The (111) facet of carbon (C) (Fd-3m) (12.3 Å film, hydrogen-capped) was studied in DFT-PBE, where its ionization potential equals 3.5 eV.
Within DFT-PBE, the (100) facet of ordered Sn0.5Si0.5 (Pmma) (6.4 Å film, hydrogen-capped) is found to have an ionization potential of 4.1 eV.
Within RPBE, a sheet of SiGeAsP is found to have an ionization potential of 5.5 eV.
Experimentally, CsI (Pm-3m) has an ionisation energy of 6.4 eV (photoemission threshold). The (110) surface of CsCl-type CsI (Pm-3m) (16.5 Å film) was studied in PBE+rVV10L, where its ionization potential equals 5.0 eV.
Within DFT-PBEsol, the (110) facet of ordered MgS0.5Se0.5 (P4/mmm) (5.3 Å film) is found to have an ionization potential of 5.7 eV.
The (001) surface of monoclinic ZrO2 (P21/c) (10.4 Å film) was studied in DFT-PBE, where its ionization potential equals 7.0 eV.
An ultrathin sheet of CdI2-type hafnium disulphide (3 layers) was studied in HSE06@PBE, where its ionization potential equals 6.9 eV.
In the lab, SnO2 (P42/mnm) shows an ionisation energy of 8.6 eV. The (001) facet of cassiterite (stannic oxide) (6.5 Å film) was studied in DFT (LDA), where its ionization potential equals 7.0 eV.
Within DFT-r2SCAN, the (11-20) facet of ilmenite potassium metaantimonate (11.0 Å film) is found to have an ionization potential of 6.6 eV.
The (001) surface of alpha-cristobalite-like CO2 (P41212) (9.9 Å film) was studied in DFT-HSE06, where its ionization potential equals 10.6 eV.
An ultrathin sheet of ordered W0.5Mo0.5O3 (Pmn21) (2 layers) was studied in r2SCAN+rVV10, where its ionization potential equals 8.5 eV.
Within DFT-PBE, the (100) facet of mercury(II) sulfate (HgSO4) (Pmn21) (16.4 Å film) is found to have an ionization potential of 7.6 eV.
Within rev-vdW-DF2, a sheet of SnGeSe2 (P21/m) (2 layers) is found to have an ionization potential of 4.9 eV.
Within DFT-PBE, a sheet of In3Al2GaS6 (remark: doubtful) is found to have an ionization potential of 6.6 eV.
Within DFT (LDA), the (001) facet of sodium hexafluoroarsenate(V) (NaAsF6) (Fm-3m) (4.0 Å film) is found to have an ionization potential of 9.8 eV.
Within DFT-PBEsol, the (11-20) facet of LiCuHBr (R3m) (5.6 Å film) is found to have an ionization potential of 5.2 eV.
The (110) facet of ordered PbS0.25Se0.75 (P4/mmm) (15.1 Å film) was studied in DFT-HSE06, where its ionization potential equals 4.7 eV.
Within DFT-PBE, a slab cut parallel to the (11-20) plane of germanium monotelluride (GeTe) (about 13 Å thick) is found to have an ionization potential of 4.8 eV.
The (001) surface of rock-salt CaTe (Fm-3m) (9.4 Å film) was studied in DFT-PBEsol, where its ionization potential equals 4.7 eV.
Within DFT-r2SCAN, the (110) surface of InAl2N3 (Cmc21) (14.7 Å film) is found to have an ionization potential of 5.5 eV.
Te substituting for Se (site 3 of 3) in a sheet of Hf2SnS3Se3 (1 in 9) was studied in HSE06@PBE, where its ionization potential equals 6.2 eV.
A sheet of In3GaSe3S (Pm) (2 layers) was studied in DFT (LDA) (remark: doubtful), where its ionization potential equals 5.8 eV.
When HgS (phase not stated) is measured, the ionisation energy is 5.9 eV (photoelectric threshold). Within DFT-PBEsol, the (110) facet of β-mercuric sulfide (10.4 Å film) is found to have an ionization potential of 5.5 eV.
Within HSE06@PBE, a neutral missing Mo atom (VMo) in a sheet of MoTe4Br (36-atom cell) is found to have an ionization potential of 5.2 eV.
Measurements on GaS (P63/mmc) find an ionisation energy of 6.5 eV. An ultrathin sheet of gallium monosulfide (GaS) (R-3m) (3 layers) was studied in DFT (LDA), where its ionization potential equals 5.9 eV.
An ultrathin sheet of BiSbSe3 was studied in HSE06@PBE, where its ionization potential equals 5.9 eV.
Experiment gives SiO2 (amorphous) an ionisation energy of 9.4 eV. Within r2SCAN+D4, the (101) surface of alpha-cristobalite SiO2 (P41212) (8.0 Å film) is found to have an ionization potential of 9.0 eV.
The (11-20) facet of rhombohedral aluminium carbide (R-3m) (6.7 Å film) was studied in DFT-HSE06, where its ionization potential equals 5.3 eV.
Within DFT-r2SCAN, the (11-20) surface of Cd2HgSeTe2 (P3m1) (6.8 Å film) is found to have an ionization potential of 5.5 eV.
Within DFT-PBEsol, the (11-20) facet of MgCdZn2S4 (R3m) (7.8 Å film) is found to have an ionization potential of 6.1 eV.
Within DFT-r2SCAN, the (11-20) facet of InGa3As2Sb2 (P3m1) (4.3 Å film) is found to have an ionization potential of 5.5 eV.
Within HSE06@PBE, an ultrathin sheet of gallium(II) selenide (GaSe) is found to have an ionization potential of 6.1 eV.